transition-state theory on ωB97M-V//r2SCAN+rVV10 run on a-SiO2 with a surface OH coverage of 4.1 per nm², reaction O-H* + Ru(chd)(CO)3 → O-Ru(CO)3(chd·H)* (Ru(chd)(CO)3 = tricarbonyl(1,3-cyclohexadiene)ruthenium) at a full inhibitor layer of trimethoxy(propyl)silane (bound by Si(nPr)(OMe)3 + H* → SiC5H13O2* + CH4O; 2.8 per nm²), less one molecule per cell,, 1.45 nm² cell, gas at 10 Pa (remark: not checked against measurements; one patch of a glass that a learned potential made; the product can fall back, so it assumes a further step that takes 1 s; the slab has a lower form; with estimated vibrations) finished: log10 of the net rate per site in s⁻¹ at 150 °C, ignoring competing reactions = -21.2, log10 of the net rate per site in s⁻¹ at 250 °C, ignoring competing reactions = -20.1, log10 of the net rate per site in s⁻¹ at 350 °C, ignoring competing reactions = -19.3
transition-state theory on optB88-vdW//r2SCAN+rVV10 run on bare Cu(111) surface, reaction Hf(NMe2)4 → C8H23HfN4* + H* (by C-H scission; Hf(NMe2)4 = tetrakis(dimethylamido)hafnium) at a full inhibitor layer of methanesulfonic acid (bound by MeSO3H → CH3SO3* + ½ H2; 5.4 per nm²), less one molecule per cell,, 1.48 nm² cell, gas at 10 Pa (remark: not checked against measurements; an unconfirmed saddle; assumes that the H is carried off; the inhibitors move aside, over an unknown barrier; the reference layer relaxed to a lower form; with estimated vibrations) finished: log10 of the net rate per site in s⁻¹ at 150 °C, ignoring competing reactions = 4.1, log10 of the net rate per site in s⁻¹ at 250 °C, ignoring competing reactions = 3.9, log10 of the net rate per site in s⁻¹ at 350 °C, ignoring competing reactions = 2.8
transition-state theory on optB88-vdW//r2SCAN+rVV10 run on bare TiN(100) slab, reaction MoCl5 → MoCl4* + Cl* at a full inhibitor layer of butyltrihydroxysilane (bound by Si(nBu)(OH)3 → SiC4H11O3* + ½ H2; 5.6 per nm²), 1.78 nm² cell, gas at 10 Pa (remark: not checked against measurements; a surface atom is drawn up, over an unknown barrier; from a constrained structure, not a true saddle; its electronic state is in doubt; the adsorbed precursor is ionized, so this holds only at about one per cell; the final products' energy is unknown; with estimated vibrations) finished: log10 of the net rate per site in s⁻¹ at 250 °C, ignoring competing reactions = -46.8, log10 of the net rate per site in s⁻¹ at 400 °C, ignoring competing reactions = -36.9, log10 of the net rate per site in s⁻¹ at 550 °C, ignoring competing reactions = -30.6
transition-state theory on optB88-vdW//r2SCAN+rVV10 run on bare W(110) surface, reaction BuPO3H2 → C4H10O3P* + H* (by C-H scission; BuPO3H2 = butylphosphonic acid), 1.13 nm² cell, gas at 10 Pa (remark: r2SCAN+rVV10 missed its lab check on sticking probabilities; assumes that the H is carried off; with estimated vibrations) finished: log10 of the net rate per site in s⁻¹ at 150 °C, ignoring competing reactions = 3.4, log10 of the net rate per site in s⁻¹ at 250 °C, ignoring competing reactions = 4.2, log10 of the net rate per site in s⁻¹ at 350 °C, ignoring competing reactions = 4.2, log10 of the net rate per site in s⁻¹ at 450 °C, ignoring competing reactions = 4.1
transition-state theory on HSE06-D3(BJ)//r2SCAN+rVV10 run on amorphous HfO2 with 6.7 OH per nm², carrying the product of MoF6 → MoF5* + F* (with one of the surface's O pulled off it and onto the Mo in the product's settled form), reaction MoOF5* + H2 → MoHOF4* + HF, 1.19 nm² cell, gas at 10 Pa (remark: not checked against measurements; a higher saddle may lie on the way; an unconfirmed saddle; one patch of a glass that a learned potential made; the precursor's own reaction is doubtful; with estimated vibrations) finished: log10 of the net rate per site in s⁻¹ at 150 °C, ignoring competing reactions = -14.0, log10 of the net rate per site in s⁻¹ at 250 °C, ignoring competing reactions = -10.6, log10 of the net rate per site in s⁻¹ at 350 °C, ignoring competing reactions = -8.2, log10 of the net rate per site in s⁻¹ at 450 °C, ignoring competing reactions = -6.5
transition-state theory on ωB97M-V//r2SCAN+rVV10 run on β-Si3N4(0001) with 6.0 × 10¹⁴ cm⁻² OH and 6.0 × 10¹⁴ cm⁻² NH, reaction O-H* + Ru(tmm)(CO)3 → O-Ru(CO)3(tmm·H)* (Ru(tmm)(CO)3 = tricarbonyl(trimethylenemethane)ruthenium), 1.50 nm² cell, gas at 10 Pa (remark: r2SCAN+rVV10 missed its lab check on sticking probabilities; a lower path may exist; the product can fall back, so it assumes a further step that takes 1 s; the slab has a lower form) finished: log10 of the net rate per site in s⁻¹ at 150 °C, ignoring competing reactions = -10.3, log10 of the net rate per site in s⁻¹ at 250 °C, ignoring competing reactions = -8.9, log10 of the net rate per site in s⁻¹ at 350 °C, ignoring competing reactions = -9.6, log10 of the net rate per site in s⁻¹ at 450 °C, ignoring competing reactions = -10.2
transition-state theory on optB88-vdW//r2SCAN+rVV10 run on bare Ru(0001) surface, reaction Ru(dmpd)2 → C14H21Ru* + H* (by C-H scission; Ru(dmpd)2 = bis(2,4-dimethylpentadienyl)ruthenium) at a full inhibitor layer of acetylacetone (enol) (bound by Hacac → C5H7O2* + ½ H2; 2.5 per nm²), 1.57 nm² cell, gas at 10 Pa (remark: not checked against measurements; an unconfirmed saddle; assumes that the H is carried off; the inhibitors move aside, over an unknown barrier; with estimated vibrations) finished: log10 of the net rate per site in s⁻¹ at 150 °C, ignoring competing reactions = -2.6, log10 of the net rate per site in s⁻¹ at 250 °C, ignoring competing reactions = -2.6, log10 of the net rate per site in s⁻¹ at 350 °C, ignoring competing reactions = -2.6
transition-state theory on ωB97M-V//r2SCAN+rVV10 run on a-Al2O3 with a surface OH coverage of 7.2 per nm², reaction OH* + phenol → OPh* + H2O, 1.11 nm² cell, gas at 10 Pa (remark: r2SCAN+rVV10 missed its lab check on sticking probabilities; includes a surface proton's move; one patch of a glass that a learned potential made; other bonds change too; the slab has a lower form) finished: log10 of the net rate per site in s⁻¹ at 150 °C, ignoring competing reactions = 3.1, log10 of the net rate per site in s⁻¹ at 250 °C, ignoring competing reactions = 2.9, log10 of the net rate per site in s⁻¹ at 350 °C, ignoring competing reactions = 2.3, log10 of the net rate per site in s⁻¹ at 450 °C, ignoring competing reactions = 1.8
transition-state theory on rev-vdW-DF2//r2SCAN+rVV10 run on bare Mo(110) surface, reaction MoO2Cl2 → MoOCl2* + O* at a full inhibitor layer of aniline (bound by aniline → C6H6N* + ½ H2; 2.6 per nm²), 1.54 nm² cell, gas at 10 Pa (remark: not checked against measurements; the adsorbed precursor is ionized, so this holds only at about one per cell; the inhibitors move aside, over an unknown barrier; the product can fall back, so it assumes a further step that takes 1 s; with estimated vibrations) finished: log10 of the net rate per site in s⁻¹ at 250 °C, ignoring competing reactions = -8.8, log10 of the net rate per site in s⁻¹ at 400 °C, ignoring competing reactions = -10.1, log10 of the net rate per site in s⁻¹ at 550 °C, ignoring competing reactions = -10.8